DFT results

Y2Cu5Al5 (Pmmm) by r²SCAN → 4d-projected local density of states at the Fermi level per eV per yttrium atom 0.55, 3d-projected local density of states at the Fermi level per eV per copper atom 0.071, 3p-projected local density of states at the Fermi level per eV per aluminum atom 0.25
Ni6ScAs4 (P-6m2, hexagonal) by r²SCAN → occupation n_4p per As atom 3.8, DOS-weighted average of E − EF over occupied As 4p states -5.13 eV
Ir3Co3Nb2 (P-6m2, hexagonal) by r²SCAN → DOS at EF 0.49 per eV per atom
In4AuAg (P4/mmm, tetragonal) by r²SCAN → average Bader charge of Ag -0.62 e, average Bader charge of Au -1.09 e, average Bader charge of In 0.43 e
UBi2Na3Te6 (C2/m, monoclinic) by r2SCAN+rVV10 → bismuth electric field gradient (Vzz) -6.88 ×10²¹ V/m², electric field gradient asymmetry η at the bismuth nucleus 0.07, magnitude of e²qQ/h at the Bi site 70.2 MHz, highest zero-field quadrupole resonance frequency of the Bi nuclei 11.7 MHz
CdLiRbCl4 (P21/m, monoclinic) by r2SCAN+rVV10 → shortest Li–Cl distance 2.26 Å, shortest Cd–Cl distance 2.49 Å, shortest Rb–Cl distance 3.13 Å
Al2Ni6Y3 (Im-3m, cubic) by r²SCAN → aluminum electric field gradient (Vzz) 2.05 ×10²¹ V/m², electric field gradient asymmetry η at the aluminum nucleus 0.00, magnitude of e²qQ/h at the Al site 7.25 MHz, highest zero-field quadrupole resonance frequency of the Al nuclei 2.17 MHz
Y3TaPt12 (P4/mmm) by r²SCAN → elastic tensor component C11 293 GPa, elastic tensor component C12 167 GPa, elastic tensor component C13 156 GPa, elastic tensor component C33 289 GPa, elastic tensor component C44 104 GPa, elastic tensor component C66 109 GPa
MnBaO2At (Cmcm, orthorhombic) by r2SCAN+U+rVV10 shifted to the HSE06 gap → n (E ∥ a, λ = 589 nm) 2.12, b-axis refractive index at 589 nm 2.04, refractive index along the c axis at 589 nm 2.17
Cs2K2NaReO6 (C2/m) by r²SCAN → calculated bandgap energy 2.49 eV
CrBaCsH6 (P3m1, trigonal) by r²SCAN → net magnetic moment μ 0.00 μ_B/atom
Al3Au4La2Si (P-4m2, tetragonal) by r²SCAN → mean La Bader volume 22.1 Å³, mean Au Bader volume 29.5 Å³, mean Al Bader volume 8.8 Å³, mean Si Bader volume 16.2 Å³
VBa2F8 (C2/m, monoclinic) by r2SCAN+U → magnetisation μ0M 0.069 T
BiLa2As3 (Imm2, orthorhombic) by r2SCAN+rVV10 → Fermi-level density of states g(EF) in the presence of SOC 0.005 per eV per atom
Cu4PdSr2Si3 (P-4m2, tetragonal) by r²SCAN → ratio of absorption cross-section to particle volume for a small sphere suspended in water at wavelengths of 400 to 700 nm 27 μm²/μm³, ratio of absorption cross-section to particle volume for a small sphere suspended in water at wavelengths of 700 to 1350 nm 6.7 μm²/μm³
Ba5Ti2As6 (Pbam) by HSE06 → calculated bandgap energy 0.84 eV
Zn2Au8Cu (C2/m, monoclinic) by r²SCAN → ratio of absorption cross-section to particle volume for a small sphere suspended in water at wavelengths of 400 to 700 nm 29 μm²/μm³, ratio of absorption cross-section to particle volume for a small sphere suspended in water at wavelengths of 700 to 1350 nm 1.3 μm²/μm³
cubic indium zinc sulfide by r²SCAN → occupation n_3d per Zn atom 10, normalized first moment of the occupied Zn 3d projected density of states about the VBM -6.14 eV, occupation n_5s per In atom 0.9, normalized first moment of the occupied In 5s projected density of states about the VBM -5.80 eV, occupation n_5p per In atom 1.5, occupation n_3p per S atom 4.8
CuZnRhO4 (Imma) by r2SCAN+U → worst-axis ρ0λ 86.9 ×10⁻¹⁶ Ω m², spin polarization of the current 100 %
CsTl(BH4)2 (R-3m) by r2SCAN shifted to the HSE06 gap + spin-orbit coupling → long-wavelength refractive index 1.70, high-frequency dielectric constant ε∞ 2.89, RI at 589 nm 1.74, static electronic birefringence 0.015, birefringence at a wavelength of 589 nm 0.017, constringence 29
AgPd6Mn2 (C2/m, monoclinic) by r²SCAN → elastic tensor component C44 75.6 GPa, elastic tensor component C55 46.0 GPa, elastic tensor component C66 78.7 GPa, elastic tensor component C15 25.7 GPa, elastic tensor component C25 -5.9 GPa, elastic tensor component C35 -26.5 GPa
Rh3Ti2Ca (P4/mmm, tetragonal) by r²SCAN → DOS at EF 0.63 per eV per atom
CsBaVO4 (Pnma) by r²SCAN → electron band mass 9.20 m₀
AlCr (P4/nmm, tetragonal) by r²SCAN → chromium electric field gradient (Vzz) -0.72 ×10²¹ V/m², electric field gradient asymmetry η at the chromium nucleus 0.00, magnitude of e²qQ/h at the Cr site 2.61 MHz, highest zero-field quadrupole resonance frequency of the Cr nuclei 1.30 MHz, aluminum electric field gradient (Vzz) -0.56 ×10²¹ V/m², electric field gradient asymmetry η at the aluminum nucleus 0.00
Al2Zn15Ca2 (R-3m, rhombohedral) by r²SCAN → 3d-projected local density of states at the Fermi level per eV per calcium atom 0.45, 3d-projected local density of states at the Fermi level per eV per zinc atom 0.006, 3p-projected local density of states at the Fermi level per eV per aluminum atom 0.24
Hg2KFr3F9 (P-3m1, trigonal) by r²SCAN → mercury site moment 0.16 μ_B
PdRh5Y6 (Cmmm, orthorhombic) by r²SCAN → heat of formation -0.88 eV per atom
GaIrNiHf (I-4m2, tetragonal) by r²SCAN → elastic tensor component C11 216 GPa, elastic tensor component C12 196 GPa, elastic tensor component C13 179 GPa, elastic tensor component C33 279 GPa, elastic tensor component C44 83.5 GPa, elastic tensor component C66 130 GPa
Cr2GaBiS6 (P21/m, monoclinic) by r²SCAN → shortest Ga–S distance 2.24 Å, shortest Cr–S distance 2.38 Å, shortest Bi–S distance 2.62 Å
La4IrSn3 (Pmm2) by r²SCAN → cell volume per atom 30.3 Å³/atom
Sn2CuSc (Cmcm, orthorhombic) by r²SCAN → bandwidth of hyperbolic dispersion 0.00 eV, interband ε2 averaged over 800–2500 nm 49
CuSeF6 (P-1) by HSE06 → calculated bandgap energy 2.87 eV